the gas-phase dissociative electron attachment e⁻ + RhCp(CNMe) → Rh(CNMe)⁻ + Cp (CNMe: methyl isocyanide) was studied in ωB97M-V//ωB97X-D3(BJ) (remark: not checked against measurements; a ground state's spin is unsure), where its E_th (thermochemical, 0 K) equals 2.47 eV.
the gas-phase dissociative electron attachment e⁻ + SbH2Me → SbH2⁻ + CH3 was studied in CCSD(T)//ωB97X-D3(BJ) (remark: not checked against measurements), where its E_th (thermochemical, 0 K) equals 1.02 eV.
the gas-phase electron-impact dissociative ionization OsI + e⁻ → I⁺ + Os + 2e⁻ was studied in CCSD(T)//ωB97X-D3(BJ) (remark: not checked against measurements; includes a large, rough spin-orbit shift), where its E_th (thermochemical, 0 K) equals 12.46 eV.
Within B2GP-PLYP-D3(BJ)//ωB97X-D3(BJ), the Cl-loss channel forming Se(SH)⁻ in DEA to gaseous SeCl(SH) (remark: not checked against measurements) is found to have an E_th (thermochemical, 0 K) of 0.42 eV.
the gas-phase electron-impact dissociative ionization OsS + e⁻ → S⁺ + Os + 2e⁻ was studied in B2GP-PLYP-D3(BJ)//ωB97X-D3(BJ) (remark: not checked against measurements; includes a large, rough spin-orbit shift), where its E_th (thermochemical, 0 K) equals 14.38 eV.
Br⁺ fragment ion production via e⁻ + GeBrI₂ → GeI₂ + Br⁺ + 2e⁻ in the gas phase was studied in PBE0-D3(BJ)//ωB97X-D3(BJ) (remark: not checked against measurements), where its E_th (thermochemical, 0 K) equals 13.53 eV.
Within CCSD(T)//ωB97X-D3(BJ), the gas-phase dissociative electron attachment e⁻ + Mo(OMe) → Mo + OCH3⁻ (remark: not checked against measurements) is found to have an E_th (thermochemical, 0 K) of 1.52 eV.
CH₃⁻ formation from CH₃CF₂CH₃ by gas-phase DEA with loss of neutral CH₃CF₂ (parent molecule: 2,2-difluoropropane) was studied in r2SCAN-D4//ωB97X-D3(BJ) (remark: not checked against measurements), where its E_th (thermochemical, 0 K) equals 3.82 eV.
Within r2SCAN-D4//ωB97X-D3(BJ), the gas-phase dissociative ionization e⁻ + EtCOMe → CH3CH2CO⁺ + CH3 + 2 e⁻ (parent molecule: 2-butanone) is found to have an E_th (thermochemical, 0 K) of 10.16 eV.
the gas-phase reaction e + Co(NH₂) → NH₂⁺ + Co + 2e was studied in B2GP-PLYP-D3(BJ)//ωB97X-D3(BJ) (remark: not checked against measurements), where its E_th (thermochemical, 0 K) equals 13.38 eV.
Within r2SCAN-D4//ωB97X-D3(BJ), the gas-phase dissociative ionization e⁻ + HfF4(SMe2) → HfF4 + Me2S⁺ + 2 e⁻ (remark: not checked against measurements) is found to have an E_th (thermochemical, 0 K) of 9.16 eV.
Within B2GP-PLYP-D3(BJ)//ωB97X-D3(BJ), the gas-phase ion-pair formation e⁻ + ZnCl(NSi2H6) → Zn(NSi2H6)⁺ + Cl⁻ + e⁻ (remark: not checked against measurements) is found to have an E_th (thermochemical, 0 K) of 9.06 eV.
Within B2GP-PLYP-D3(BJ)//ωB97X-D3(BJ), the gas-phase dissociative electron attachment e⁻ + Ir(C5Me5)(cod) → Ir(cod) + C5Me5⁻ (cod: 1,5-cyclooctadiene) (remark: not checked against measurements) is found to have an E_th (thermochemical, 0 K) of 4.15 eV.
Within CCSD(T)//ωB97X-D3(BJ), the gas-phase dissociative electron attachment e⁻ + Mo(Me-amd) → Mo + Me-amd⁻ (Me-amd: N,N'-dimethylacetamidinato) (remark: not checked against measurements) is found to have an E_th (thermochemical, 0 K) of 1.00 eV.
Within ωB97M-V//ωB97X-D3(BJ), the gas-phase dissociative electron attachment e⁻ + YHEt2 → YHEt⁻ + C2H5 (remark: not checked against measurements) is found to have an E_th (thermochemical, 0 K) of 2.04 eV.
the gas-phase dissociative ionization e⁻ + VCl3(OEt) → VCl2(OEt) + Cl⁺ + 2 e⁻ was studied in PBE0-D3(BJ)//ωB97X-D3(BJ) (remark: not checked against measurements), where its E_th (thermochemical, 0 K) equals 16.10 eV.
Within CCSD(T)//ωB97X-D3(BJ), the gas-phase ion-pair formation e⁻ + SnMe(NMe2) → SnMe⁺ + NMe2⁻ + e⁻ (remark: not checked against measurements) is found to have an E_th (thermochemical, 0 K) of 9.09 eV.
dissociative electron attachment to gas-phase TaF₅(C₂H₄) yielding F⁻ and TaF₄(C₂H₄) was studied in ωB97M-V//ωB97X-D3(BJ) (remark: not checked against measurements), where its E_th (thermochemical, 0 K) equals 2.38 eV.
Within ωB97M-V//ωB97X-D3(BJ), dissociative electron attachment to gas-phase MoCl₃I yielding Cl⁻ and MoCl₂I (remark: not checked against measurements) is found to have an E_th (thermochemical, 0 K) of -0.24 eV.
Within ωB97M-V//ωB97X-D3(BJ), the gas-phase dissociative ionization e⁻ + InF3(thf) → InF2(thf)⁺ + F + 2 e⁻ (thf: tetrahydrofuran) (remark: not checked against measurements) is found to have an E_th (thermochemical, 0 K) of 11.96 eV.
Within PBE0-D3(BJ)//ωB97X-D3(BJ), the gas-phase dissociative electron attachment e⁻ + SiH2(OMe)2 → SiH(OMe)2 + H⁻ (remark: not checked against measurements) is found to have an E_th (thermochemical, 0 K) of 3.23 eV.
Within B2GP-PLYP-D3(BJ)//ωB97X-D3(BJ), the gas-phase dissociative ionization e⁻ + Ti(NH2)3(NMe2) → Ti(NH2)2(NMe2)⁺ + NH2 + 2 e⁻ (remark: not checked against measurements) is found to have an E_th (thermochemical, 0 K) of 9.67 eV.
Within ωB97M-V//ωB97X-D3(BJ), the gas-phase dissociative ionization e⁻ + Si(SiH3)Cl → Si(SiH3) + Cl⁺ + 2 e⁻ (remark: not checked against measurements) is found to have an E_th (thermochemical, 0 K) of 17.39 eV.
Within r2SCAN-D4//ωB97X-D3(BJ), the gas-phase dissociative ionization e⁻ + Ph → C6H4 (SMILES c1ccccc#1) + H⁺ + 2 e⁻ (parent molecule: phenyl radical) (remark: not checked against measurements) is found to have an E_th (thermochemical, 0 K) of 17.40 eV.